Simulation summary

r2SCAN gives hexagonal TiFeAs in No. 189 a Ti 3d PDOS per atom integrated over occupied states of 3.1, a normalized first moment of the occupied Ti 3d projected density of states about E_F of -2.50 eV, a Fe 3d PDOS per atom integrated over occupied states of 6.9, a normalized first moment of the occupied Fe 3d projected density of states about E_F of -2.57 eV, an As 4s PDOS per atom integrated over occupied states of 1.5 and a normalized first moment of the occupied As 4s projected density of states about E_F of -12.86 eV.
r2SCAN predicts that orthorhombic Ti2TaB in No. 63 has a Ti 3d PDOS per atom integrated over occupied states of 2.8, a normalized first moment of the occupied Ti 3d projected density of states about E_F of -1.55 eV, a Ta 5d PDOS per atom integrated over occupied states of 4.0, a normalized first moment of the occupied Ta 5d projected density of states about E_F of -1.82 eV, a B 2p PDOS per atom integrated over occupied states of 2.8 and a normalized first moment of the occupied B 2p projected density of states about E_F of -2.55 eV.